{"formula": "AlNb3Zr2", "sg": "#194", "xc": "r2SCAN", "ΔHf [eV atom⁻¹]": -0.16}
{"formula": "In3ICl2", "sg": "#12", "xc": "DD-RSH-CAM with spin-orbit coupling", "calculated bandgap [eV]": 1.56}
{"formula": "Hg3AsBr3", "sg": "#164", "xc": "HSE06+D3", "atomic volume [Å^3/atom]": 29.1}
{"formula": "Pd2LaGe", "sg": "#166", "xc": "r2SCAN", "ΔHf [eV atom⁻¹]": -0.82}
{"formula": "HfPdAu2", "sg": "Pmn21", "xc": "r2SCAN", "ΔHf [eV atom⁻¹]": -0.65}
{"formula": "LiTaO3", "sg": "Pnna", "xc": "r2SCAN", "highest Γ-point phonon frequency without LO–TO splitting [cm-1]": 860, "Raman scattering efficiency of the strongest peak in the 120–400 cm⁻¹ range [10⁻⁹ per cm and steradian]": 52.9, "total Raman dS/dΩ (non-LO modes, 120–400 cm⁻¹) [10⁻⁹ per cm and steradian]": 250.1, "integrated intensity of the strongest Raman peak between 120 and 400 cm⁻¹ relative to the whole spectrum [%]": 7}
{"formula": "RbMoAsO6", "sg": "Ima2", "xc": "r2SCAN", "atomic volume [Å^3/atom]": 13.5}
{"formula": "CsBaSb", "sg": "P63/mmc", "xc": "r2SCAN", "minimum eigenvalue of the hole effective-mass tensor [m₀]": 0.13, "largest principal effective mass of holes [m₀]": 0.36, "hole DOS mass [m₀]": 0.23, "splitting between the top two valence bands at the VBM [eV]": 0.90, "smallest separation ΔE_min to the next band for near-edge hole states [eV]": 0.78, "energy separation between the VBM and the opposite-spin valence band edge [eV]": 0.00}